Simulation summary

Crystal  System  Method  Remark  E_seg,min (from a bulk W substitutional site, negative if bound) [eV]
chlorine segregated at the W(001)∥TiN(001) coincidence interface  one impurity atom per 0.80 nm², near-coincidence match of 8:9 surface cells, in-plane rotation 45°, misfit accommodated by straining TiN -0.2% and -0.2%  GGA-PBEsol  not checked against measurements; an idealized interface, with no sites tried inside the TiN  -3.72
Mg at the W Σ3 (111) symmetric tilt GB with [1-10] tilt axis (bcc)  1 solute atom per 0.70 nm²  GGA-PBEsol  the same calculation in r2SCAN missed its lab check  -0.64